Calculated properties

With rev-vdW-DF2, we obtain for Ta2ZnBrCl5 (Cm) an energy of mixing ΔE_mix (reference states: Ta2ZnBr6 and Ta2ZnCl6, both in space group C2/m) of 3.349 meV/atom.